Q: What does HSE06 ΔSCF on r2SCAN+rVV10 geometries give for a surface Hf atom (bonded to 6 O, and to N of the adsorbate; 1.5 Å below the adsorbate-free surface's top heavy atom) beside the adsorbed product of the step O-H* + SiH2(NEt2)2 → O-SiH2(NEt2)* + HNEt2 on hydroxylated monoclinic HfO2(-111), with 2.3 terminal OH and 2.3 bridging OH per nm² (coverage 0.76 per nm²) (remark: its lab check passed, but had no case like this; its calibration, in a metal, may not carry over; the product may have lower forms; less sure for a transition metal in a compound)?
A: The Hf 4f7/2 BE (vs. E_vac of the adsorbate-free surface, one-point calibration to experiment) is 21.54 eV.